one Na atom on free-standing monolayer 1H-MoS2 with a vacancy of one Mo and three of its S neighbours (cut from the upper face) (where it lands from below) was studied in r2SCAN+rVV10, where its net Bader charge of Na equals 0.89 e, its local magnetic moment on the Na atom from Hirshfeld partitioning equals 0.02 Bohr magnetons, its M<sub>tot</sub> equals 1 Bohr magnetons, its distance of closest approach between Na and S atoms equals 2.86 Å and its distance of closest approach between Na and Mo atoms equals 3.36 Å.
Within DFT (r2SCAN), Na on Ru's site in Ru (P63/mmc) is found to have a Na Bader charge of 0.73 e, a local magnetic moment on Na of 0.0 Bohr magnetons, a trace of the relaxation volume tensor of 3.0 Å^3 and a shortest sodium-ruthenium distance of 2.70 Å.